compound	system	theory	remark	quadrupole coupling C_Q of ¹¹⁵In [MHz]
non-crystalline InGaZnO4	In atom (bonded to 6 O; 3.73 Å from the defect) at interstitial H (charge +1; as a hydroxyl; nearest metals In at 2.6 Å, In at 2.6 Å, In at 2.8 Å, Ga at 3.3 Å and In at 3.3 Å)	HSE06 on r²SCAN geometries	such values missed their lab check, which had only other elements; a learned potential made the glass	71